DFT results

When Al(110) on a Li2S(110) substrate, coincidence cell 4 is calculated with r²SCAN+rVV10 (remark: this method failed a lab check: work of separation), the work per unit area to separate the interface into two free surfaces is 0.567 J/m^2.
We ran r²SCAN+rVV10 on AlGaN2(100) [wurtzite (11-20)] on a KF(100) substrate and found that its work per unit area to separate the interface into two free surfaces is 1.17 J/m^2, its minimum atom–atom distance between film and substrate is 2.00 Å and its interfacial dipole energy is 5.28 eV.
When GaSb(110) on a c-BN(110) substrate is calculated with r²SCAN+rVV10, the work per unit area to separate the interface into two free surfaces is 0.330 J/m^2, the minimum atom–atom distance between film and substrate is 2.61 Å and the interfacial dipole energy is -1.06 eV.
When Fm-3m ThN(100) on Fm-3m ScS(100) is calculated with r²SCAN+rVV10, the work per unit area to separate the interface into two free surfaces is 2.36 J/m^2, the minimum atom–atom distance between film and substrate is 2.23 Å and the Φ(ThN) − Φ(ScS) is -0.383 eV.
We ran r²SCAN+rVV10 on Sb2Te(0001) on a KLaO2(10-14) substrate, coincidence cell 2 (remark: this method failed a lab check: work of separation) and found that its work per unit area to separate the interface into two free surfaces is 0.336 J/m^2.
We ran r²SCAN+rVV10 on Cu2SnTe3(010) on a Ba2CaWO6(112) substrate (remark: this method failed a lab check: work of separation) and found that its work per unit area to separate the interface into two free surfaces is 0.675 J/m^2.
When R3m InGaZnO4(11-20) on R-3c ScBO3(10-11) is calculated with r²SCAN+rVV10, the work per unit area to separate the interface into two free surfaces is 1.24 J/m^2, the minimum atom–atom distance between film and substrate is 1.88 Å and the interfacial dipole energy is 0.377 eV.
When Pm-3n Mo3Ga(100) on Pnna GeAsSe(001) is calculated with r²SCAN+rVV10 (remark: this method failed a lab check: work of separation), the work per unit area to separate the interface into two free surfaces is 2.26 J/m^2.
When I4/mmm TiH2(112) on Fm-3m Cu(110) is calculated with r²SCAN+rVV10, the work per unit area to separate the interface into two free surfaces is 2.38 J/m^2, the minimum atom–atom distance between film and substrate is 1.81 Å and the Φ(TiH2) − Φ(Cu) is -1.35 eV.
When I-42d ZnSnP2(110) on F-43m InP(110) is calculated with r²SCAN+rVV10, the work per unit area to separate the interface into two free surfaces is 1.73 J/m^2, the minimum atom–atom distance between film and substrate is 2.36 Å and the interfacial dipole energy is 0.139 eV.
We ran r²SCAN+rVV10 on Ti3AlN(100) on an Au(100) substrate, coincidence cell 2 and found that its work per unit area to separate the interface into two free surfaces is 3.86 J/m^2, its minimum atom–atom distance between film and substrate is 2.74 Å and its Φ(Ti3AlN) − Φ(Au) is -1.08 eV.
When Si(100) on a Sb2S3(100) substrate is calculated with r²SCAN+rVV10, the work per unit area to separate the interface into two free surfaces is 1.82 J/m^2, the minimum atom–atom distance between film and substrate is 2.23 Å and the interfacial dipole energy is 0.535 eV.
We ran r²SCAN+rVV10 on P-3m1 La2O2Se(01-11) on Pm-3m BaSnO3(110), fit 2 and found that its work per unit area to separate the interface into two free surfaces is 0.922 J/m^2, its minimum atom–atom distance between film and substrate is 2.40 Å and its interfacial dipole energy is 0.0233 eV.
When hexagonal La(0001) on a W5Si3(110) substrate is calculated with r²SCAN+rVV10, the work per unit area to separate the interface into two free surfaces is 2.90 J/m^2, the minimum atom–atom distance between film and substrate is 2.95 Å and the Φ(La) − Φ(W5Si3) is -1.29 eV.
We ran r²SCAN+rVV10 on Ti5Si3(10-10) on a LaRh2(100) substrate and found that its work per unit area to separate the interface into two free surfaces is 3.91 J/m^2, its minimum atom–atom distance between film and substrate is 2.30 Å and its Φ(Ti5Si3) − Φ(LaRh2) is -0.249 eV.
When P63/mmc MoSe2(0001) on P42/mnm MgF2(101) is calculated with r²SCAN+rVV10, the work per unit area to separate the interface into two free surfaces is 0.278 J/m^2, the minimum atom–atom distance between film and substrate is 3.10 Å and the interfacial dipole energy is -0.0167 eV.